First-principles data

tetragonal ScFe₂Sn(3 1 0) slab (space group No. 139); r²SCAN; WF 3.2 eV
monoclinic Ba₆AgS₅(1 0 1̄) slab (space group No. 12); r2SCAN+rVV10; WF 1.9 eV
Lu2Mg3Pb3 (space group P63/mcm), (0001) surface; r²SCAN; WF 3.2 eV
cubic ZrMnZn₄(1 1 0) slab (space group No. 216); r²SCAN; WF 4.4 eV
cubic Co₃Si(1 1 0) slab (space group No. 225); r²SCAN; WF 5.0 eV
Ir3Sn7 (space group Im-3m), (111) surface; r²SCAN; WF 4.3 eV
hexagonal CsLi₃Ba₄As₃(0001) slab (space group No. 187); r2SCAN+rVV10; WF 2.0 eV
TaMnRu2 (space group Fm-3m), (110) surface; r²SCAN; WF 4.7 eV